Task: estimate the harmonic transition-state theory on RPBE//rev-vdW-DF2 result for the elementary step CH3OH* → CH2OH* + H* on Ir(111) precovered with 1.9 cyclopentadienyl groups per nm² (surface cell area 1.61 nm²) (remark: the layer has a lower arrangement that the search missed; any barrier to entering the layer is left out).
Answer: log10 of the unblocked reaction probability per gas-surface encounter at 300 °C (no blocking by the layer) -11.8

Q: What does harmonic transition-state theory on rev-vdW-DF2 give for the dissociation of adsorbed HCOOH into adsorbed HCOO and H on CO-precovered Ru(0001) (5.9 CO per nm²) (surface cell area 1.02 nm²) (remark: this method missed its lab check on clean surfaces' barriers; any barrier to entering the layer is left out)?
A: The log10 of the unblocked reaction probability per gas-surface encounter at 300 °C (no blocking by the layer) is 0.0.

Q: What does harmonic transition-state theory on rev-vdW-DF2 give for the reaction MoH2Cp2* → MoH2(cyclo[CCHCHCHCH])(Cp)* + H* on Mo(321) precovered with 1.8 (Cp) per nm² (1.67 nm² cell) (remark: this method missed its lab check on clean surfaces' barriers; any barrier to entering the layer is left out; may be too fast, as any rise to the separated fragments isn't counted)?
A: The log10 of the unblocked reaction probability per gas-surface encounter at 300 °C (no blocking by the layer) is 0.0.

Q: What does harmonic transition-state theory on r2SCAN+rVV10//rev-vdW-DF2 give for the reaction Rh(C2H4)2(Cp)* → Rh(C2H4)2* + (Cp)* on Rh(111) precovered with 3.8 NH per nm² (surface cell area 1.57 nm²) (remark: the same calculation in rev-vdW-DF2 missed its lab check on clean surfaces' barriers; the energy of spin polarization is rev-vdW-DF2's; any barrier to entering the layer is left out; only an estimate, as no saddle converged; the slab's lower magnetic state isn't used; may be too fast, as any rise to the separated fragments isn't counted)?
A: The log10 of the unblocked reaction probability per gas-surface encounter at 300 °C (no blocking by the layer) is -2.3.